Calculated properties

compound & space group & functional & result \\
\hline
In2Po3 & Imm2 & r²SCAN+rVV10 & principal EFG component Vzz at the In site -5.87 ×10²¹ V/m²; asymmetry parameter of the electric field gradient at In 0.31; abs(CQ) for In 109 MHz; In NQR frequency ν_NQR (highest line) 18.1 MHz \\
ErFe2Si2 & I4/mmm & r²SCAN & principal EFG component Vzz at the Fe site -0.83 ×10²¹ V/m²; asymmetry parameter of the electric field gradient at Fe 0.00; principal EFG component Vzz at the Si site 1.26 ×10²¹ V/m²; asymmetry parameter of the electric field gradient at Si 0.00 \\
BaCaAsF & P4/nmm & r²SCAN+rVV10 & principal EFG component Vzz at the Ba site 10.4 ×10²¹ V/m²; asymmetry parameter of the electric field gradient at Ba 0.00; abs(CQ) for Ba 59.6 MHz; Ba NQR frequency ν_NQR (highest line) 29.8 MHz; principal EFG component Vzz at the Ca site -0.014 ×10²¹ V/m²; asymmetry parameter of the electric field gradient at Ca 0.00 \\
RuRhPd & P4/nmm & r²SCAN & principal EFG component Vzz at the Ru site -1.32 ×10²¹ V/m²; asymmetry parameter of the electric field gradient at Ru 0.00; abs(CQ) for Ru 14.7 MHz; Ru NQR frequency ν_NQR (highest line) 4.40 MHz; principal EFG component Vzz at the Rh site 0.62 ×10²¹ V/m²; asymmetry parameter of the electric field gradient at Rh 0.00 \\
CaAgAl4 & Cmcm & r²SCAN & principal EFG component Vzz at the Ca site 1.68 ×10²¹ V/m²; asymmetry parameter of the electric field gradient at Ca 0.01; abs(CQ) for Ca 1.66 MHz; Ca NQR frequency ν_NQR (highest line) 0.355 MHz; principal EFG component Vzz at the Ag site 1.65 ×10²¹ V/m²; asymmetry parameter of the electric field gradient at Ag 0.24 \\
KNaIn2Br4 & P2/m & r²SCAN+rVV10 & principal EFG component Vzz at the K site -0.47 ×10²¹ V/m²; asymmetry parameter of the electric field gradient at K 0.45; abs(CQ) for K 0.687 MHz; K NQR frequency ν_NQR (highest line) 0.355 MHz; principal EFG component Vzz at the Na site 0.107 ×10²¹ V/m²; asymmetry parameter of the electric field gradient at Na 0.11 \\
Ti2Pd6Pt & C2/m & r²SCAN & principal EFG component Vzz at the Ti site -0.60 ×10²¹ V/m²; asymmetry parameter of the electric field gradient at Ti 0.58; abs(CQ) for Ti 3.58 MHz; Ti NQR frequency ν_NQR (highest line) 0.740 MHz \\
Zr2Co2Ga & C2/c & r²SCAN & principal EFG component Vzz at the Zr site 4.85 ×10²¹ V/m²; asymmetry parameter of the electric field gradient at Zr 0.49; abs(CQ) for Zr 20.6 MHz; Zr NQR frequency ν_NQR (highest line) 5.93 MHz; principal EFG component Vzz at the Co site 2.23 ×10²¹ V/m²; asymmetry parameter of the electric field gradient at Co 0.67 \\
KPH4 & Cmcm & r²SCAN & principal EFG component Vzz at the K site -3.44 ×10²¹ V/m²; asymmetry parameter of the electric field gradient at K 0.02; abs(CQ) for K 5.02 MHz; K NQR frequency ν_NQR (highest line) 2.51 MHz; principal EFG component Vzz at the P site -13.1 ×10²¹ V/m²; asymmetry parameter of the electric field gradient at P 0.74 \\
SrLaBi & I4/mmm & r²SCAN+rVV10 & principal EFG component Vzz at the Sr site -1.44 ×10²¹ V/m²; asymmetry parameter of the electric field gradient at Sr 0.00; abs(CQ) for Sr 10.7 MHz; Sr NQR frequency ν_NQR (highest line) 1.78 MHz; principal EFG component Vzz at the La site -11.1 ×10²¹ V/m²; asymmetry parameter of the electric field gradient at La 0.84 \\
AcCoGeH & P4/nmm & r²SCAN & principal EFG component Vzz at the Ac site -3.00 ×10²¹ V/m²; asymmetry parameter of the electric field gradient at Ac 0.22; principal EFG component Vzz at the Co site -2.62 ×10²¹ V/m²; asymmetry parameter of the electric field gradient at Co 0.91; abs(CQ) for Co 26.6 MHz; Co NQR frequency ν_NQR (highest line) 5.19 MHz \\
Sr10CoFe4Mo5O30 & P1 & r²SCAN+U & principal EFG component Vzz at the Co site 10.1 ×10²¹ V/m²; asymmetry parameter of the electric field gradient at Co 0.27; abs(CQ) for Co 102 MHz; Co NQR frequency ν_NQR (highest line) 21.8 MHz \\